{"formula": "perovskite KTaO3 with 4 Na for K in 8 formula units", "case": "one quasi-random cell, stress-free, space group Pmm2", "xc": "r2SCAN+rVV10", "remark": "not checked against measurements; functionals give different space groups", "ECN of Na": 10.8, "largest sodium shift from the ideal position [Å]": 0.02, "mean bond distance around Ta [Å]": 1.982, "shortest Ta bond length [Å]": 1.971, "ECN of Ta": 6, "largest tantalum shift from the ideal position [Å]": 0.02}